Computed values

uncoated GaN(10-10) substrate, ordered monolayer of the carboxylic acid C3H6O2 (R-COOH → RCOO* + H*, R = ethyl, H* on a surface anion), surface density 4.06 molecules per nm², 2 in each cell
functional: rev-vdW-DF2
remark: this kind of calculation missed its lab check; such changes were mostly too negative
coating-induced vacuum level shift without band bending: -0.95 eV

uncoated TiN(100) substrate, ordered monolayer of the alkyne C20H38 (R-C≡CH → RCC* + ½ H2, R = octadecyl), surface density 3.74 molecules per nm², 1 in each cell
functional: rev-vdW-DF2
remark: this kind of calculation missed its lab check; such changes were mostly too negative
coating-induced work function change: 0.80 eV

bare Cu(100), ordered monolayer of the carboxylic acid C7HF5O2 (R-COOH → RCOO* + ½ H2, R = pentafluorophenyl), 3.16 molecules per nm², 2 per cell
functional: rev-vdW-DF2
remark: this kind of calculation missed its lab check; such changes were mostly too negative
coating-induced work function change: 0.13 eV

uncoated AlN(10-10) substrate, ordered monolayer of the phosphonic acid C18H39O3P (R-PO(OH)2 → RPO3H* + H*, R = octadecyl, H* on a surface anion), surface density 3.24 molecules per nm², 1 in each cell
functional: r²SCAN+rVV10 on rev-vdW-DF2 geometries
remark: this kind of calculation missed its lab check; such changes were mostly too negative; protons moved, so the layer isn't quite the equation's product
coating-induced vacuum level shift without band bending: 0.81 eV

pristine (111) facet of Ag, ordered monolayer of the carboxylic acid C12H24O3 (R-COOH → RCOO* + ½ H2, R = 11-hydroxyundecyl), surface density 5.56 molecules per nm², 2 in each cell
functional: rev-vdW-DF2
remark: this kind of calculation missed its lab check; such changes were mostly too negative
coating-induced work function change: 0.38 eV

pristine (111) facet of Rh, ordered monolayer of the sulfonic acid C4H10O3S (R-SO3H → RSO3* + ½ H2, R = butyl), surface density 4.6 molecules per nm², 2 in each cell
functional: r²SCAN+rVV10 on rev-vdW-DF2 geometries
remark: this kind of calculation missed its lab check; such changes were mostly too negative
coating-induced work function change: -1.28 eV

pristine (111) facet of Ir, ordered monolayer of the thiol C12H23F3S (R-SH → RS* + ½ H2, R = 12,12,12-trifluorododecyl), surface density 4.49 molecules per nm², 2 in each cell
functional: rev-vdW-DF2
remark: this kind of calculation missed its lab check; such changes were mostly too negative
coating-induced work function change: -0.29 eV

clean h-La2O3(0001) surface, ordered monolayer of the phosphonic acid C18H39O3P (R-PO(OH)2 → RPO3H* + H*, R = octadecyl, H* on a surface anion), surface density 3.74 molecules per nm², 2 in each cell
functional: optB88-vdW on rev-vdW-DF2 geometries
remark: this kind of calculation missed its lab check; such changes were mostly too negative; protons moved, so the layer isn't quite the equation's product; includes a rearrangement of the surface
coating-induced vacuum level shift without band bending: 0.23 eV

uncoated NiAl(110) substrate, ordered monolayer of the carboxylic acid C5H10O2 (R-COOH → RCOO* + ½ H2, R = butyl), surface density 4.33 molecules per nm², 1 in each cell
functional: BEEF-vdW on rev-vdW-DF2 geometries
remark: this kind of calculation missed its lab check; such changes were mostly too negative
coating-induced work function change: -1.77 eV

4H-SiC(0001) slab whose top Si atoms each carry one OH, ordered monolayer of the aminosilane C15H35NOSi (O-H* + R-SiMe2(NMe2) → O-SiMe2R* + HNMe2, R = 11-hydroxyundecyl), surface density 2.44 molecules per nm², 1 in each cell
functional: rev-vdW-DF2
remark: this kind of calculation missed its lab check; on the hexagonally stacked one of this polytype's two terraces; such changes were mostly too negative; the uncoated slab has two close forms, which differ in work function
coating-induced vacuum level shift without band bending: 0.61 eV

bare monoclinic ZrO2(001), ordered monolayer of the thiol C8H18S (R-SH → RS* + H*, R = octyl, H* on a surface anion), 2.48 molecules per nm², 2 per cell
functional: r²SCAN+rVV10 on rev-vdW-DF2 geometries
remark: this kind of calculation missed its lab check; such changes were mostly too negative; the surface may rebuild to a lower form; includes a rearrangement of the surface
coating-induced vacuum level shift without band bending: -0.64 eV

pristine (111) facet of Ni, ordered monolayer of the alcohol C8H18O (R-OH → RO* + ½ H2, R = octyl), surface density 3.85 molecules per nm², 1 in each cell
functional: BEEF-vdW on rev-vdW-DF2 geometries
remark: this kind of calculation missed its lab check; such changes were mostly too negative
coating-induced work function change: -1.77 eV

uncoated ZrN(100) substrate, ordered monolayer of the carboxylic acid C9H18O2 (R-COOH → RCOO* + ½ H2, R = octyl), surface density 3.18 molecules per nm², 1 in each cell
functional: BEEF-vdW on rev-vdW-DF2 geometries
remark: this kind of calculation missed its lab check; such changes were mostly too negative
coating-induced work function change: 0.16 eV

pristine (111) facet of Al, ordered monolayer of the alcohol C18H38O (R-OH → RO* + ½ H2, R = octadecyl), surface density 4.84 molecules per nm², 1 in each cell
functional: r²SCAN+rVV10 on rev-vdW-DF2 geometries
remark: this kind of calculation missed its lab check; such changes were mostly too negative; a thicker slab binds a little more weakly
coating-induced work function change: -1.77 eV

clean β-Ga2O3 (010) surface, ordered monolayer of the alcohol C8H18O (R-OH → RO* + H*, R = octyl, H* on a surface anion), surface density 1.46 molecules per nm², 1 in each cell
functional: BEEF-vdW on rev-vdW-DF2 geometries
remark: this kind of calculation missed its lab check; such changes were mostly too negative; includes a rearrangement of the surface
coating-induced vacuum level shift without band bending: -0.52 eV

uncoated rutile-phase GeO2(110), ordered monolayer of the alcohol C12H26O (R-OH → RO* + H*, R = dodecyl, H* on a surface anion), surface density 4.2 molecules per nm², 3 in each cell
functional: rev-vdW-DF2
remark: this kind of calculation missed its lab check; sensitive to the slab's thickness; such changes were mostly too negative; protons moved, so the layer isn't quite the equation's product
coating-induced vacuum level shift without band bending: -2.23 eV

pristine (111) facet of Au, ordered monolayer of the carboxylic acid C13H23F3O2 (R-COOH → RCOO* + ½ H2, R = 12,12,12-trifluorododecyl), surface density 4.58 molecules per nm², 1 in each cell
functional: optB88-vdW on rev-vdW-DF2 geometries
remark: this kind of calculation missed its lab check; such changes were mostly too negative; noisy by about 0.05 eV; without the herringbone reconstruction
coating-induced work function change: 0.68 eV

α-quartz SiO2(0001) surface with a geminal silanol density of 9.7 nm⁻², ordered monolayer of the aminosilane C10H12F5NSi (O-H* + R-SiMe2(NMe2) → O-SiMe2R* + HNMe2, R = pentafluorophenyl), surface density 2.44 molecules per nm², 2 in each cell
functional: rev-vdW-DF2
remark: this kind of calculation missed its lab check; such changes were mostly too negative
coating-induced vacuum level shift without band bending: -0.10 eV

pristine (111) facet of Pt, ordered monolayer of the phosphonic acid C4H11O3P (R-PO(OH)2 → RPO3H* + ½ H2, R = butyl), surface density 4.28 molecules per nm², 2 in each cell
functional: rev-vdW-DF2
remark: this kind of calculation missed its lab check; such changes were mostly too negative
coating-induced work function change: -2.09 eV

pristine (110) facet of Mo, ordered monolayer of the phosphonic acid C11H26NO3P (R-PO(OH)2 → RPO3H* + ½ H2, R = 11-aminoundecyl), surface density 3.58 molecules per nm², 1 in each cell
functional: r²SCAN+rVV10 on rev-vdW-DF2 geometries
remark: this kind of calculation missed its lab check; such changes were mostly too negative
coating-induced work function change: -1.97 eV

pristine (110) facet of Ta, ordered monolayer of the thiol C11H24OS (R-SH → RS* + ½ H2, R = 11-hydroxyundecyl), surface density 3.72 molecules per nm², 2 in each cell
functional: BEEF-vdW on rev-vdW-DF2 geometries
remark: this kind of calculation missed its lab check; such changes were mostly too negative
coating-induced work function change: -1.95 eV

pristine (111) facet of Pd, ordered monolayer of the amine C10H6F17N (R-NH2 → RNH2*, R = 1H,1H,2H,2H-perfluorodecyl), surface density 3.05 molecules per nm², 1 in each cell
functional: optB88-vdW on rev-vdW-DF2 geometries
remark: this kind of calculation missed its lab check; r2SCAN+rVV10's magnetism here may be an artefact; such changes were mostly too negative; noisy by about 0.05 eV
coating-induced work function change: -0.98 eV

bare α-Al2O3(1-102) slab, ordered monolayer of the thiol C8H18S (R-SH → RS* + H*, R = octyl, H* on a surface anion), surface density 2.74 molecules per nm², 2 in each cell
functional: r²SCAN+rVV10 on rev-vdW-DF2 geometries
remark: this kind of calculation missed its lab check; such changes were mostly too negative
coating-induced vacuum level shift without band bending: 0.07 eV

pristine (0001) facet of Ru, ordered monolayer of the phosphonic acid C18H39O3P (R-PO(OH)2 → RPO3* + H2, R = octadecyl), surface density 3.17 molecules per nm², 1 in each cell
functional: optB88-vdW on rev-vdW-DF2 geometries
remark: this kind of calculation missed its lab check; such changes were mostly too negative; noisy by about 0.05 eV
coating-induced work function change: -0.98 eV